Ti6OsSi [Pm-3] | r2SCAN | largest atomic moment 0.47 μB | magnetisation 0.37 T | size of the spin polarisation at Fermi level 10 % | lead of parallel spins over the best other order 11 meV per magnetic atom
monoclinic Cs4CrSiP4 [P2/m, #10] | r²SCAN+rVV10 | largest atomic moment 1.91 μB | magnetisation 0.00 T | lead of parallel spins over the best other order -22 meV per magnetic atom
monoclinic YMnNi [P2_1/m, #11] | r2SCAN | largest atomic moment 3.74 μB | magnetisation 0.00 T | size of the spin polarisation at Fermi level 0.0 % | lead of parallel spins over the best other order -70.4 meV per magnetic atom
monoclinic Gd2Si2O7 [C2/m, #12] | PBE | largest atomic moment 6.80 μB | magnetisation 0.00 T | lead of parallel spins over the best other order -4 meV per magnetic atom